compound; system; theory; remark; result
Ir(hfac)(CO)2 adsorbed on Ir(111) precovered with 4.3 C2H5 per nm²; 1.61 nm² cell, hfac: hexafluoroacetylacetonate; rev-vdW-DF2; -; "shortest bond from adsorbate Ir to surface Ir 2.64 Å; shortest bond from adsorbate C to surface Ir 1.93 Å; longest Ir-C bond length within the adsorbate 2.05 Å; longest C-O bond length within the adsorbate 1.27 Å; longest Ir-O bond length within the adsorbate 2.10 Å; longest C-C bond length within the adsorbate 1.54 Å"
IrF6_ad on the IrAl(110) facet terminated by both Al and Ir and already bearing CH3 at a surface density of 6.8 nm⁻²; 1.02 nm² cell; rev-vdW-DF2; an adsorbed state may be short-lived; "shortest bond from adsorbate Ir to surface Ir 2.97 Å; shortest bond from adsorbate F to surface Al 1.79 Å; longest Ir-F bond length within the adsorbate 2.33 Å"